DFT results

a-InGaZnO$_{4}$ (cooling rate 3 K/ps), H atom (of a hydroxyl; nearest O at 1.018 and 1.67 Å; its O has Ga at 1.93 Å (which has 4 O), In at 2.25 Å (5 O), Zn at 2.27 Å (4 O)) at interstitial H (charge -1; as a hydroxyl; nearest metals Zn at 2.4 Å, Ga at 2.5 Å, In at 2.6 Å, In at 2.7 Å and Zn at 3.0 Å)
functional: DFT-r2SCAN
remark: such values missed their lab check, which had only other elements; a learned potential made the glass; it may ionize in a larger cell; metals trap two of the electrons, and in HSE06 such forms are almost never as stable as charge +1; includes a lasting rearrangement of the glass
²H C_Q: 0.160 MHz
η (EFG): 0.05